Computed values

crystal; symmetry; method; ΔEf [eV atom⁻¹]
trigonal GaAl₃P₄ (gallium aluminum phosphide); P3m1; DFT-HSE06; -0.68